DFT results

| formula | theory | remark | Ni-Si distance (new bond, first product) [Å] | Mayer bond order of the first product's new nickel–silicon bond | Hirshfeld charge of Ni in the first product [e] |
|---|---|---|---|---|---|
| homogeneous gas-phase silylation step NiCl2 + SiH2Cl2 → Ni(SiHCl2)Cl + HCl | ωB97X-D3(BJ) | an atom bridges the metal and another atom in the product | 2.07 | 1.06 | 0.04 |